Simulation summary

At the PBE level, orthorhombic Na$_{9}$Sn$_{4}$ [Cmcm] shows a density of states within about 0.4 eV of the Fermi level of 0.284 states/eV per atom.
According to revTPSS, orthorhombic PdGe$_{2}$ [Cmce] has a density of states within about 0.4 eV of the Fermi level of 0.347 states/eV per atom.
According to r2SCAN+rVV10, monoclinic W$_{4}$SeTe$_{7}$ [Pm] has a density of states within about 0.4 eV of the Fermi level of 0.244 states/eV per atom.
According to LDA, trigonal VSnTe$_{4}$ [P3m1] (opposite spins on successive (0001) layers) has a density of states within about 0.4 eV of the Fermi level of 0.775 states/eV per atom and a largest spin moment on one atom of 1.623 μB.
At the r2SCAN level, PdNiGeSi [Pm] (-3% uniaxial strain along [100]) shows a density of states within about 0.4 eV of the Fermi level of 0.281 states/eV per atom, an energy relative to the unstrained cell of 6.361 meV/atom and a uniaxial stress, positive in tension of -4.700 GPa.
According to vdW-DF-cx, orthorhombic W$_{2}$TiVS$_{8}$ [Pmm2] has a density of states within about 0.4 eV of the Fermi level of 0.482 states/eV per atom.
According to PBE, orthorhombic Hf$_{2}$TiNbN$_{4}$ [Pmn2$_{1}$] ((001)-plane biaxial strain: +1%) has a density of states within about 0.4 eV of the Fermi level of 0.373 states/eV per atom, an energy relative to the unstrained cell of 3.850 meV/atom and a mean in-plane stress, positive in tension of 5.767 GPa.
At the LDA level, monoclinic Sn$_{3}$Si$_{5}$ [Cm] (-3.6% [100] uniaxial strain) (remark: doubtful) shows a density of states within about 0.4 eV of the Fermi level of 0.124 states/eV per atom.